Compound; Symmetry; Case; experimental value; Functional; Remark; Result
Ir4 Li3 Na1 Sn4 Ti4; P4̄3m, no. 215; -; -; GGA-PBEsol; -; energy of formation -0.61 eV per atom
Ge1 Si1 Sn2; I2₁2₁2₁, no. 24; -; -; PET-MAD-S 1.6 (machine-learned potential); -; "shear modulus (Hill average) 30.66 GPa; Young's modulus (Hill average) 77.28 GPa; Poisson's ratio (Hill average) 0.260; Vickers hardness (empirical estimate) 4.630 GPa"
MgCu2-type LaAl₂; -; -; -; HSE; -; density of states within about 0.4 eV of the Fermi level 0.469 states/eV per atom
Be1 Se2 Zn1; Pmc2₁, no. 26; neutral zinc antisite on the beryllium site, 32-atom cell, chemical potentials of the pure elements; -; rVV10; doubtful: it includes the strain energy of another functional's geometry; defect formation energy 0.39 eV
Fr2 I5 Na3; C2/m, no. 12; (010) surface plane, thickness t = 7.4 Å; -; GGA-PBEsol; -; "mean distance to the nearest neighbour 3.178 Å; distance between the film's outermost nuclei 5.261 Å; shortest distance between two atoms 2.930 Å"
Al1 As1 S1 Si1; P3m1, no. 156; sheet, layer number N = 1; -; r²SCAN+D3(BJ); -; hole mass (harmonic mean over directions) 0.178 m_e
C1 La3 Sb1; P6₃/mmc, no. 194; (101̄0) surface plane, thickness t = 18.1 Å; -; rev-vdW-DF2; doubtful: it includes the strain energy of another functional's geometry; surface energy 0.72 J/m²
Ge1 S2 Si1; C2, no. 5; -; -; EV93; -; computed band gap 0.68 eV
As1 F2 O1 Sb1 Sr2 Ti2; I4mm, no. 107; (100) surface plane, thickness t = 8.1 Å; -; HSE; -; computed band gap 0.32 eV
Co4 Ga5 Mn1; P4/mmm, no. 123; (110) surface plane, thickness t = 4.0 Å; -; r²SCAN; -; net moment 1.00 μB per atom
Co1 Cu1 Ni1; P4mm, no. 99; (110) surface plane, thickness t = 5.2 Å; -; r²SCAN; -; surface energy 2.22 J/m²
ZrS3; P21/m; Al substituting for Zr, 1 in 8; undoped ZrS3 (monoclinic, P21/m): optical gap 2.17 eV (single crystal, optical transmission); HSE; -; "computed widest gap near the Fermi level 0.895 eV; computed gap between filled and empty levels 0.684 eV; net spin moment of the cell 1 μB; largest spin moment on one atom 0.154 μB"
Cd3 Hg1 S4; P4̄m2, no. 115; sulfur-site iodine (next to 4 Cd), sublattice concentration 1/16; -; HSE; -; "computed widest gap near the Fermi level 1.442 eV; computed gap between filled and empty levels 0.000 eV"
Ba2 Sr7; P3̄m1, no. 164; (101̄1) surface plane, thickness t = 10.5 Å; -; WC; -; work function 0.89 eV
Ho2CF2; P-3m1; -; -; HSE12; -; computed band gap 1.94 eV
Se4 Ta1; P4/mcc, no. 124; -; -; HSE; -; density of states within about 0.2 eV of the Fermi level 0.199 states/eV per atom
Ga1 Hf4 In1 N2; P6̄m2, no. 187; (112̄0) surface plane, thickness t = 6.4 Å; -; r²SCAN; -; surface energy 1.88 J/m²
CuInTe2; R3m; neutral Te-on-In antisite, 28-atom cell, from the pure elements; -; DFT-LDA; doubtful: it includes the strain energy of another functional's geometry; defect formation energy 1.59 eV
La1 Rh2 Si2; Fmmm, no. 69; -; -; PBEsol+U; -; density of states within about 0.4 eV of the Fermi level 0.527 states/eV per atom
NaAgF2; C2/m; (100) surface, 8.2 Å film; -; r²SCAN; -; computed smallest direct gap 2.808 eV
tetragonal BaWO₄; -; tungsten-site hafnium, sublattice concentration 1/4; -; GGA-PBEsol; -; "net spin moment of the cell 2 μB; largest spin moment on one atom 0.379 μB"
Ag1 Pt5; P4/mmm, no. 123; -; -; r²SCAN; -; energy of formation 0.00 eV per atom
B1 Ga2 P3; P3m1, no. 156; neutral gallium monovacancy (site 4 of 4), calculated in a cell of 48 atoms; -; HSE; doubtful: the moment doesn't fit the electron count, so bands are partly filled on this k-mesh; "computed widest gap near the Fermi level 0.528 eV; computed gap between filled and empty levels 0.000 eV; net spin moment of the cell 1.5 μB; largest spin moment on one atom 0.360 μB"
Cd2 Hg1 S4 Zn1; Pmm2, no. 25; neutral mercury antisite on the zinc site, 32-atom cell, chemical potentials of the pure elements; -; HSE; doubtful: it includes the strain energy of another functional's geometry; defect formation energy 1.45 eV